Simulation summary

We ran PBEsol on vacancy-compensated Y-doped Pca2₁ Hf₀.₂₅Zr₀.₇₅O₂, Y on 12.5% of cation sites and vacancies on 3.12% of O sites (stress-free, one Zr₂₁Hf₇Y₄O₆₂ SQS, most favourable unconstrained ferroelectric reversal path identified in a cell of 32 f.u.) (remark: not checked against measurements; a more distorted form of the stress-free polar phase is lower) and found that its polarisation switching barrier is 9.8 meV per formula unit.